crystal	space group	functional	remark	result
MnAu4Ag	No. 123	PBEsol	not the ground state	DOS within ~0.4 eV of EF 0.362 states/eV per atom; spin polarization near the Fermi level -23.70 %; largest local magnetic moment (spin contribution) 3.954 μ_B
Mo3Ru	No. 223	LDA	-	DOS within ~0.4 eV of EF 1.101 states/eV per atom